compound & system & method & remark & result \\
\hline
rhombohedral lanthanum aluminium oxide & Sb_Al, charge +2, atom: O with 1 Al at 1.93 Å, 1 Sb at 1.95 Å and 4 La at 2.54 to 3.04 Å, 1.9 Å from the defect & r2SCAN ΔSCF & such values missed their lab check & O 1s core-level shift relative to the perfect crystal 1.18 eV; O 1s BE shift due to initial-state effects, relative to the perfect lattice 1.27 eV; screening contribution to the O 1s binding-energy shift with respect to the pristine crystal -0.09 eV \\
amorphous gallium zinc oxide with an atomic Ga:Zn ratio of 2:1 & O atom (neighbours Ga at 1.83 Å (which has 4 O), Ga at 1.85 Å (4 O), Zn at 1.98 Å (4 O)), quenched sample no. 6, free of defects & LAK ΔSCF on r2SCAN geometries & not checked against measurements; a learned potential made the glass & oxygen 1s core-level binding energy minus its mean value in the film without defects 0.09 eV \\
chlorinated monoclinic HfO2(-111), with 2.3 terminal Cl and 6.9 bridging Cl per nm² & O atom (bonded to C, and to Hf of the surface) of intact adsorbed HCOOH, at a coverage of 0.76/nm² & PBEsol ΔSCF on r2SCAN+rVV10 geometries & not checked against measurements & O 1s BE shift (reference: O attached to C in HCOOH vapor) -0.01 eV \\
p(2×1)-O/W(110) (0.5 ML, threefold hollow) & O atom (in ClMoO2; bonded to Mo, and to W of the surface; one of 2 alike) of the adsorbed product of the step MoO2Cl2 → MoO2Cl* + Cl*, at a coverage of 0.88/nm² & r2SCAN ΔSCF on r2SCAN+rVV10 geometries & not checked against measurements; the product may have lower forms & O 1s binding energy shift relative to O bonded to Mo in gas-phase MoO2Cl2 (work function of the adsorbate-free surface added) -3.29 eV; O 1s BE shift, initial-state part (adsorbate-free surface WF added, reference: O bonded to Mo in gas-phase MoO2Cl2) -0.26 eV; O 1s BE shift due to final-state effects, referenced to O bound to Mo in MoO2Cl2 vapor (WF of the adsorbate-free surface added to the BE) -3.03 eV \\
amorphous In-Ga-Zn oxide (In:Ga:Zn = 1:1:4) & O atom (neighbours Ga at 1.84 Å (which has 4 O), Zn at 1.95 Å (4 O), Zn at 1.98 Å (5 O), Zn at 2.29 Å (4 O); 3.01 Å from the defect) at interstitial H (charge -1; as H on metal; nearest metals Zn at 1.6 Å, Zn at 1.7 Å, In at 2.9 Å, In at 2.9 Å and Zn at 3.0 Å) & LAK ΔSCF on r2SCAN geometries & not checked against measurements; a learned potential made the glass; usually not the lowest form at this charge; without the cell's charged background, about 0.2 eV higher per unit of positive charge & oxygen 1s core-level binding energy minus its mean value in the film without defects 0.28 eV \\
a-ZrO2 on a-Al2O3 & O atom (bonded to 1 Al at 1.77 Å and 2 Zr at 1.96 to 2.62 Å; 1.5 Å from the defect's centre; 0.3 Å into the amorphous ZrO2 from the interface) at an O vacancy (charge +2; 1.1 Å into the amorphous Al2O3 from the interface) in a stack & r2SCAN ΔSCF on HSE06 geometries & atoms' shifts narrowly missed their lab check; one small model of the interface & O 1s BE shift vs. the same atom without the defect 1.34 eV \\
am-Ta2O5 with a surface OH concentration of 4.7 per nm² & O atom (in C3H8AlO2; bonded to C and Al; accepting an H bond from O) of the adsorbed product of the step O-AlMe(OiPr)* + H2O → O-Al(OH)(OiPr)* + CH4 (earlier: AlMe2(OiPr) monomer binds at O-H and loses Me as CH4), at a coverage of 0.79/nm² & PBEsol ΔSCF on r2SCAN+rVV10 geometries & not checked against measurements; one small patch, and a learned potential made the glass; the surface is metastable, as it has a lower form; the product may have lower forms & O 1s XPS chemical shift vs. the O atom bonded to C and Al in gas-phase dimethylaluminium isopropoxide (DMAI) -1.07 eV \\
amorphous gallium zinc oxide with an atomic Ga:Zn ratio of 1:1 & O atom (neighbours Ga at 1.83 Å (which has 4 O), Ga at 1.87 Å (4 O), Zn at 1.93 Å (3 O); 2.88 Å from the defect) at an O vacancy holding two H (charge 0; as two H on metals; the missing O was bonded to 2 Ga and 1 Zn; nearest metals Ga at 1.8 Å, Ga at 2.1 Å, Zn at 2.1 Å, Ga at 3.5 Å and Zn at 3.7 Å) & HSE06 ΔSCF on r2SCAN geometries & not checked against measurements; a learned potential made the glass & oxygen 1s core-level binding energy minus its mean value in the film without defects 0.47 eV \\